Within r²SCAN, the Ta_Sn–V_Sn center in rutile tin dioxide (net charge -3 e) (remark: such values missed their lab check, which had only other elements) is found to have an initial-state Sn 3d binding-energy shift from the perfect crystal (mean over 2 atoms 4.5 Å from the defect's centre) of -1.08 eV, an initial-state Sn 3d binding-energy shift from the perfect crystal (one atom 4.6 Å from the defect's centre, the lower in value of 2 sorts there) of -1.64 eV, an initial-state Sn 3d binding-energy shift from the perfect crystal (one atom 4.6 Å from the defect's centre, the higher in value of 2 sorts there) of -1.14 eV and an initial-state Sn 3d binding-energy shift from the perfect crystal (one atom 4.9 Å from the defect's centre) of -0.77 eV.